First-principles data

According to r2SCAN, Al₄SiO₈ (space group P-1) (temperature: 600) has a lattice thermal conductivity along c at 600 K by the Boltzmann equation in r2SCAN of 6.78 W/(m K). At the r2SCAN level, AlAs (temperature: 600) shows a lattice thermal conductivity along c at 600 K by the Boltzmann equation in r2SCAN of 40.67 W/(m K).